{"compound": "a-InGaZnO₄ obtained at a quenching rate of 270 K ps⁻¹", "system": "O atom (bonded to 1 In, 1 Ga and 1 Zn; 2.71 Å from the defect) at interstitial H (charge +1; as a hydroxyl; nearest metals Ga at 2.4 Å, In at 2.6 Å, In at 2.8 Å, Zn at 2.9 Å and Ga at 3.1 Å)", "method": "LAK on r2SCAN geometries", "remark": "such values missed their lab check; a learned potential made the glass", "C_Q(¹⁷O) [MHz]": 5.57}